TaNbCN (P3m1), +2.4% uniaxial strain along [0001]; PW91; near-Fermi-level density of states (DOS, window half-width ≈ 0.2 eV) 0.536 states/eV per atom; average Fermi velocity 3.639 10⁵ m/s
ordered Ga2Se0.5Te2.5 (#8); r²SCAN+rVV10; near-Fermi-level density of states (DOS, window half-width ≈ 0.2 eV) 0.248 states/eV per atom
Heusler MnCo2Si; vdW-DF-cx; near-Fermi-level density of states (DOS, window half-width ≈ 0.2 eV) 0.305 states/eV per atom; average Fermi velocity 5.138 10⁵ m/s; spin polarization ratio near the Fermi energy 96.63 %; largest local spin magnetic moment μ_spin 2.938 μ_B [observed: ordered moment 3.6 μB (L21, for Mn)]
intermetallic MnPtPdNi5 (#47); GGA-PBE; near-Fermi-level density of states (DOS, window half-width ≈ 0.2 eV) 1.446 states/eV per atom; spin polarization ratio near the Fermi energy -39.15 %; largest local spin magnetic moment μ_spin 3.292 μ_B